Computed values

| crystal | case | method | remark | result |
|---|---|---|---|---|
| rock salt Al0.75Sc0.25N with Ge on 6.25% of the cation sites and compensating vacancies on 2.08% of the cation sites | stress-free, one quasi-random Al32Sc12Ge3N48 cell | r²SCAN+rVV10 | - | N effective coordination number 5.7; mean bond length at N sites 2.073 angstrom |
| decomposition of surface-bound MoO(OH)I2 to surface-bound MoO2I2 and hydrogen adatom on Mo(111) | - | harmonic transition-state theory on optB88-vdW//rev-vdW-DF2 | the same calculation in rev-vdW-DF2 missed its lab check on barriers; the barrier may be far too high, as the path may not begin at the reactant's lowest pose | log₁₀ of the forward rate constant kf (s⁻¹) at 200 °C -4.3; log₁₀ of the forward rate constant kf (s⁻¹) at 300 °C -1.3; log₁₀ of the forward rate constant kf (s⁻¹) at 400 °C 0.8 |
| initially bare InP(110), after adsorbing 12.2 F per nm² | removal of one surface atom as PF3(g), 1.47 nm² cell | r²SCAN+rVV10 | not checked against measurements; a rebuilt layer, which a real surface needn't reach; an upper bound | removal energy at the easiest site found, with any ligands taken from the surface 2.22 eV |
| amorphous InGaZnO4 quenched at 270 K/ps | O atom (bonded to 2 In and 1 Zn at 1.90 to 2.10 Å), pristine structure from quench run 5 | HSE06 on r²SCAN geometries | such values missed their lab check; a learned potential made the glass; the sign means little, as η is near 1 | ¹⁷O C_Q 5.99 MHz |